DFT results

formula, space group, method, result
BaO8P2Ti, "P-3m1, trigonal", r2SCAN meta-GGA, average net Bader charge per Ba atom 1.72 e; average net Bader charge per Ti atom 2.48 e; average net Bader charge per P atom 3.90 e; average net Bader charge per O atom -1.50 e
CdMg6O8Zn, "P4/mmm, tetragonal", r2SCAN meta-GGA, average net Bader charge per Mg atom 1.75 e; average net Bader charge per Cd atom 1.25 e; average net Bader charge per Zn atom 1.30 e; average net Bader charge per O atom -1.63 e
Ge4Pt3RuSr2, "P-4m2, tetragonal", r2SCAN meta-GGA, average net Bader charge per Sr atom 1.42 e; average net Bader charge per Ru atom -0.37 e; average net Bader charge per Pt atom -1.15 e; average net Bader charge per Ge atom 0.25 e
Li2TaO3, Immm, r2SCAN meta-GGA, average net Bader charge per Li atom 0.90 e; average net Bader charge per Ta atom 2.51 e; average net Bader charge per O atom -1.43 e
NiPd5Pt2, "I4/mmm, tetragonal", r2SCAN meta-GGA, average net Bader charge per Ni atom 0.39 e; average net Bader charge per Pd atom -0.02 e; average net Bader charge per Pt atom -0.15 e
ScTi2Ir2, Cmcm, r2SCAN meta-GGA, average net Bader charge per Sc atom 1.52 e; average net Bader charge per Ti atom 1.06 e; average net Bader charge per Ir atom -1.82 e
Cs4H2ClF, Imma, r2SCAN+rVV10, average net Bader charge per Cs atom 0.82 e; average net Bader charge per H atom -0.76 e; average net Bader charge per Cl atom -0.84 e; average net Bader charge per F atom -0.89 e
Ba3CrO9Sn2, "C2/m, monoclinic", r2SCAN+U, average net Bader charge per Ba atom 1.58 e; average net Bader charge per Cr atom 2.10 e; average net Bader charge per Sn atom 2.57 e; average net Bader charge per O atom -1.33 e
BO4V, "I-4, tetragonal", r2SCAN meta-GGA, average net Bader charge per V atom 2.35 e; average net Bader charge per B atom 2.46 e; average net Bader charge per O atom -1.20 e
F6GaInNa2, "R3, rhombohedral", r2SCAN meta-GGA, average net Bader charge per Na atom 0.90 e; average net Bader charge per In atom 0.94 e; average net Bader charge per Ga atom 2.18 e; average net Bader charge per F atom -0.82 e
Ta5Si, Cmmm, r2SCAN meta-GGA, average net Bader charge per Ta atom 0.23 e; average net Bader charge per Si atom -1.13 e
F6InKZr, "P-31c, trigonal", r2SCAN meta-GGA, average net Bader charge per K atom 0.91 e; average net Bader charge per In atom 0.97 e; average net Bader charge per Zr atom 2.86 e; average net Bader charge per F atom -0.79 e
CoNiZn2, "P4/mmm, tetragonal", r2SCAN meta-GGA, average net Bader charge per Co atom -0.04 e; average net Bader charge per Ni atom -0.26 e; average net Bader charge per Zn atom 0.15 e
Mg3PdPt2, "P4/mmm, tetragonal", r2SCAN meta-GGA, average net Bader charge per Mg atom 1.61 e; average net Bader charge per Pd atom -1.46 e; average net Bader charge per Pt atom -1.68 e
Ga6Ir7Y4, "Im-3m, cubic", r2SCAN meta-GGA, average net Bader charge per Y atom 1.78 e; average net Bader charge per Ir atom -1.15 e; average net Bader charge per Ga atom 0.16 e
CrO11P4, "P2_1/c, monoclinic", r2SCAN+U, average net Bader charge per Cr atom 1.65 e; average net Bader charge per P atom 3.87 e; average net Bader charge per O atom -1.56 e